{"formula": "BaSr2O3", "sg": "Immm", "case": "Li on Sr's site", "xc": "r2SCAN with HSE06 band edges", "remark": "further charges may be stable", "photoluminescence linewidth at 300 K for recombination of a conduction-band electron with the defect in charge state 0 [eV]": 0.52}